- W(110) with 0.9 I per nm² on its terrace, etch step *WI3 + *I → WI4(g) (the W is an adatom, and takes I from the terrace), 1.13 nm² cell: r2SCAN+rVV10 (remark: the initial surface has a lower form; the open-shell product is less sure) zero-point correction to the reaction energy (to the separated products) -0.03 eV
- Si(111), with one H on each top Si atom, etch step (*Si)SiHF2 → *SiF + SiHF(g) (SiHF leaving), 1.15 nm² cell: r2SCAN+rVV10 zero-point correction to the reaction energy (to the separated products) -0.13 eV
- otherwise bare Si₀.₅Ge₀.₅(001)-2×1 surface, biaxially strained by −2.0% to match the in-plane lattice of Si, reaction GeH2* → GeH* + H* (decomposition of an adsorbed fragment; the group's H moves to a surface Ge atom that is bonded to its site) bridging neighbouring atoms of two dimers in one row (Si and Si), cell cross-section 2.36 nm² parallel to the surface: r2SCAN+rVV10 (remark: a state with two lone dangling bonds may have a lower, spin-polarized form; one random arrangement of the alloy; other bonds change too) zero-point correction to the reaction energy -0.03 eV
- uncovered GaN (101̄0) crystal face, etch step (*N)2(*NCl)GaCl → the surface without it + GaCl(g) (GaCl leaving; once the site has reacted with 1 Cl2), computational cell spanning 0.99 nm² in the surface plane: r2SCAN+rVV10 zero-point correction to the reaction energy (to the separated products) -0.11 eV
- fluorinated monoclinic HfO2(-111), with 18.3 F per nm², ligand transfer F* + GeCl4 → Cl* + GeFCl3, which hands Cl to a top Hf atom (originally bonded to 5 F and 3 O), 1.31 nm² cell: r2SCAN+rVV10 (remark: other bonds change too; the product has a lower form; the starting site has a lower form; the surface is metastable, as it has a lower form) zero-point correction to the reaction energy (from the separated reactants to the separated products) 0.00 eV
- α-cristobalite SiO₂(101) with 4.9 single Si-OH groups per nm², reaction O-HfCl3* + O → O-HfOCl2* + Cl (ligand's substitution by a radical; following O-H* + HfCl4 → O-HfCl3* + HCl; the grafted Hf is bonded to one O and one OH of the surface), cell cross-section 1.63 nm² parallel to the surface: r2SCAN+rVV10 zero-point correction to the reaction energy (from the separated reactants to the separated products) 0.02 eV
- F-Ge(100) surface (2×1, 1 F on each dimer atom), etch step (*Ge)GeF3 + HF(g) → *GeH + GeF4(g) (HF breaking the last Ge-Ge back bond; once the site has reacted with 2 F2), computational cell spanning 1.28 nm² in the surface plane: r2SCAN+rVV10 (remark: may include the relief of strain in an etched pit) zero-point correction to the reaction energy (from the separated reactants to the separated products) -0.01 eV
- Al₂SiO₅ glass, reaction Si-O + HF → Si-F + H-O of one molecule with one Si-O bond, for cleavage of an individual 1.72 Å Si–O bond chosen for a low-lying transition state, target Si bearing 5 O, departing O shared by 1 Si and 2 Al at 98° and 132° to that bond: r2SCAN+rVV10 (remark: a learned potential made the glass; the molecule splits at another bond first) zero-point correction to the reaction energy (from the free gas and the empty glass) 0.13 eV
- Si(001) 2×1 surface, H-terminated away from the reaction site, with one C atom in the nearest top-layer site of the same kind not bonded to the reaction site, reaction Cl* + H* → HCl(g) (recombinative desorption) at the two atoms of one dimer (Si-Cl and Si-H), cell cross-section 2.36 nm² parallel to the surface: r2SCAN+rVV10 zero-point correction to the reaction energy (to the separated products) -0.08 eV